NbV in Pm-3m; r2SCAN meta-GGA (remark: doubtful: it includes the strain energy of another functional's geometry); energy of mixing from V and Nb in the Im-3m structure: 61.15 meV/atom